DFT results

[Eliashberg theory (on r2SCAN's linear response, with PBEsol's spin-orbit correction)] Cs₂In₇Sb in P4̄m2, tetragonal: linear specific heat coefficient γel (r2SCAN, incl. any SOC correction) = 15.96 mJ/(mol K²), superconducting transition temperature from anisotropic Eliashberg theory in r2SCAN, including any correction for spin-orbit coupling = 1.8 K, electron-phonon mass enhancement parameter λ = 0.69, r2SCAN superconducting transition temperature from isotropic Eliashberg theory including any spin-orbit correction = 1.7 K, relative spread of the superconducting gap over the Fermi surface (r2SCAN, with any SOC correction) = 30 %, clean-limit London penetration depth (r2SCAN, with any spin-orbit correction) = 75 nm
[HSE06] B₄O₁₁Sc₂Sr₂ in P1̄, triclinic: calculated energy gap = 6.52 eV
[r²SCAN] Ba3Fe3SbSi2O14 in P321: enthalpy of formation = -2.52 eV/atom
[HSE06+D3] Bi₂CaSe₄ in R3̄m, rhombohedral: calculated direct band gap = 1.14 eV, ρ = 6.86 g/cm^3, decomposition energy ΔEd (compound minus competing phases) = 20 meV atom⁻¹
[the Boltzmann equation for a metal (on r2SCAN's electron-phonon coupling, with PBEsol's spin-orbit correction)] CScTa in R3̄m, rhombohedral, spin-orbit: if heavy: intrinsic (phonon-limited) resistivity ρ at 300 K = 26.94 μΩ·cm, ρph(300 K) along the best-conducting direction (r2SCAN, SOC-corrected where applicable) = 18.99 μΩ·cm, resistivity along the most resistive direction divided by that along the least resistive (r²SCAN, any spin-orbit correction included) = 8.74, electron MFP at 300 K (r²SCAN, incl. SOC correction if any) = 7.6 nm, r2SCAN Drude scattering time τ of electrons at 300 K, including any SOC correction = 16.2 fs, r2SCAN square-wire resistivity ρ (w = 8 nm, T = 300 K, any SOC correction included) = 31.2 μΩ·cm
[r2SCAN, from the optical spectrum] C₃MgZr₄ in R3̄m, rhombohedral: Drude plasma frequency = 2.67 eV
[r²SCAN] CaN₂Ta in R3̄m, rhombohedral, anion: N: hydrolysis energy (forming NH₃) = -1.88 eV per H₂O
[r²SCAN] S₈V₅ in C2/m, monoclinic: shear modulus μ = 51 GPa, Young's modulus = 124 GPa
[r2SCAN, for the best-conducting or the mean polarisation] TaVC in P3m1 (remark: above a zero of ε1 at 0.35 eV that is too damped to count): lowest plasmon energy for the most conductive or the average polarisation = 11.81 eV
[PBEsol, with independent particles] AsCo₂Ge in P2₁/c, monoclinic, gap: HSE06, wavelength: 365, period: 100, width: 30, height: 150: film n at 365 nm = 3.46, k (film, λ = 365 nm) = 2.18
[phonons alone in r2SCAN, at 300 K] Er₄IrNi₃ in Pmm2, orthorhombic: mean free path of conduction electrons at 300 K with the r2SCAN meta-GGA = 5.1 nm
[r²SCAN] AlOsSc₂ in P4/mmm, tetragonal: enthalpy of formation = -0.56 eV/atom
[HSE06] Al₂Te₅ in C2/m, monoclinic: calculated energy gap = 1.36 eV
[r²SCAN] C₂NTa₄ in R3̄m, rhombohedral: ρ = 14.80 g/cm^3, decomposition energy ΔEd (compound minus competing phases) = 79 meV atom⁻¹, crystal binding energy relative to isolated atoms = 8.22 eV/atom, DOS(EF) = 0.29 per eV per atom
[r²SCAN] (110) AlNY₃ surface in Pm3̄m, cubic: surface energy γ = 1.47 J m⁻²
[r²SCAN] NaGdTi2O6 in Pmn21 (remark: the magnetic order is undecided): net spin moment = 0.70 μB/atom
[r²SCAN] MgRhSn2 in Cmcm: net spin moment = 0.00 μB/atom
[r²SCAN] CaInY in P6₃/mmc, hexagonal: enthalpy of formation = -0.51 eV/atom
[r²SCAN] Nb8V in I4/mmm, (101) surface: surface energy γ = 2.42 J m⁻²
[HSE06] zinc-blende Ge₀.₅Si₀.₅: volume per atom = 21.4 Å^3/atom
[r2SCAN+rVV10] α-BaZn2As2 in Pnma: shear modulus μ = 36 GPa, Young's modulus = 91 GPa
[r2SCAN, for the best-conducting or the mean polarisation] Ca₂GaRh₃ in R3̄m, rhombohedral (remark: above a zero of ε1 at 1.37 eV that is too damped to count): lowest plasmon energy for the most conductive or the average polarisation = 8.92 eV
[the RPA on the spins' coupling (on r2SCAN+U's orbitals)] O'3-NaNiO₂: E_AFM − EFM (RPA) = -6 meV per magnetic atom
[Boltzmann equation in the hybrid HSE06] Ca₂O₃Sr in P3̄m1, trigonal: wave-like tunneling fraction of κL at 300 K from the Boltzmann transport equation with HSE06 = 3.05 %, κL,max/κL,min at 300 K (HSE06, BTE) = 1.17, smallest principal value of the HSE06 BTE lattice thermal conductivity tensor at 300 K = 7.78 W/m·K, phonon ⟨Γ/ω⟩ at 300 K (HSE06, BTE) = 2.19 %, orientation-averaged phonon thermal conductivity at 300 K calculated with the HSE06 hybrid functional = 8.7 W/m·K
[HSE06] As₃Ge₂Si in C2/m, monoclinic: calculated energy gap = 1.16 eV
[the bands' velocities (r2SCAN, with PBEsol's spin-orbit correction)] Ge₂Hf in Cmcm, orthorhombic: bare plasma frequency from the r2SCAN functional, after any correction for spin-orbit effects = 3.59 eV
[r²SCAN] Mn₂Pt₅Zn in P4/mmm, tetragonal: shear modulus μ = 79 GPa, Young's modulus = 211 GPa
[Boltzmann equation in r2SCAN+rVV10] HgCd2S3 in Cmc21, temperature: 300: r2SCAN BTE lattice thermal conductivity at 300 K, averaged over x, y and z = 1.24 W/m·K, lowest principal lattice thermal conductivity at 300 K from the phonon Boltzmann equation with r2SCAN force constants = 1.14 W/m·K, κL anisotropy (max/min) at 300 K from the r²SCAN phonon BTE = 1.26, ⟨Γ/ω⟩ (phonon BTE, r2SCAN, 300 K) = 2.90 %, relative coherence contribution to the lattice thermal conductivity at 300 K (BTE, r2SCAN) = 10.00 %
[HSE06] O₄PdTb₂ in P2₁/c, monoclinic (remark: 4f levels left out): calculated energy gap = 1.83 eV
[r²SCAN] PdZnZr₆ in I4/mmm, tetragonal: clean-limit London penetration depth (r2SCAN, with any spin-orbit correction) = 87 nm, clean-limit coherence length (r2SCAN, with any SOC correction) = 368 nm, λ × mean-squared phonon energy from r2SCAN (SOC correction included, if any) = 88 meV², ω_log (r2SCAN, with any SOC correction) = 7.9 meV
[r2SCAN+rVV10] Zn3In2Te6 in R3: calculated energy gap = 1.21 eV
[r²SCAN] (100) CsCuSe₂ surface in P2₁/c, monoclinic: surface energy γ = 0.12 J m⁻²